Simulation summary

| compound | space group | case | theory | remark | result |
|---|---|---|---|---|---|
| Si2N2O | Cmc21 | Co on Si's site, charge +1, spin 3, about C1 symmetry, nucleus: N with 2 Si at 1.75 to 1.76 Å and 1 Co at 1.90 Å, 1.9 Å from the atom with the most spin | HSE06 | - | ¹⁴N isotropic hyperfine coupling constant 9.83 MHz; dipolar hyperfine coupling T of ¹⁴N (A∥ = A_iso + 2T) 4.78 MHz; ¹⁴N NQCC 3.44 MHz; quadrupole asymmetry parameter 0.23; site spin magnetisation (Voronoi-cell integration) 0.800 electrons; local s-channel spin population (PAW-sphere projection) 0.029 electrons |
| beta-Si3N4 | - | defect pair of C incorporated on the Si sublattice and Mg incorporated on the Si sublattice (C(Si)–Mg(Si)), charge -1, spin 1/2, about C1 symmetry, nucleus: N with 2 Si at 1.68 Å and 1 Mg at 1.97 Å, 2.59 Å from the atom with the most spin | r²SCAN on HSE06 geometries | in a test radical the isotropic part was over 25% off the all-electron value | ¹⁴N isotropic hyperfine coupling constant 28.7 MHz; dipolar hyperfine coupling T of ¹⁴N (A∥ = A_iso + 2T) 13.5 MHz |
| aluminum nitride (AlN) | - | defect pair of Li incorporated on the Al sublattice and Sc incorporated on the Al sublattice (Li(Al)–Sc(Al)), charge +1, spin 3/2, about Cs symmetry, nucleus: N with 3 Al at 1.89 to 1.92 Å and 1 Li at 2.07 Å, 3.53 Å from the atom with the most spin, mean of 2 alike | PBEsol on HSE06 geometries | - | ¹⁴N isotropic hyperfine coupling constant 4.17 MHz; dipolar hyperfine coupling T of ¹⁴N (A∥ = A_iso + 2T) 8.28 MHz; ¹⁴N NQCC 3.72 MHz; site spin magnetisation (Voronoi-cell integration) 0.563 electrons |
| gallium nitride (GaN) | - | defect pair of In incorporated on the Ga sublattice and Zn incorporated on the Ga sublattice (In(Ga)–Zn(Ga)), charge 0, spin 1/2, about Cs symmetry, nucleus: N with 2 Ga at 1.91 Å, 1 Zn at 1.98 Å and 1 In at 2.12 Å, 3.16 Å from the atom with the most spin | HSE06 | - | ¹⁴N isotropic hyperfine coupling constant 8.28 MHz; dipolar hyperfine coupling T of ¹⁴N (A∥ = A_iso + 2T) 7.74 MHz; ¹⁴N NQCC 1.15 MHz; quadrupole asymmetry parameter 0.39; site spin magnetisation (Voronoi-cell integration) 0.151 electrons; local s-channel spin population (PAW-sphere projection) 0.005 electrons |
| h-BN | - | defect pair of N on the B site and N on the B site (N(B)–N(B)), at the measured lattice, charge -1, spin 1/2, about C1 symmetry, nucleus: N with 3 N at 1.40 to 1.46 Å, part of the defect, 2.74 Å from the atom with the most spin | DD-PBE0 on HSE06 geometries | a lower, rearranged state exists | ¹⁴N isotropic hyperfine coupling constant 8.88 MHz; dipolar hyperfine coupling T of ¹⁴N (A∥ = A_iso + 2T) 0.40 MHz; ¹⁴N NQCC -8.16 MHz; site spin magnetisation (Voronoi-cell integration) 0.006 electrons |